First-principles data

Experiment gives SiC (R3m) a band gap of 3.0 eV (15R, indirect). When 15R-SiC in R3m is calculated with HSE03, the computed largest Eg near the Fermi energy is 2.650 eV and the computed HOMO-LUMO energy gap ΔEHL is 2.650 eV.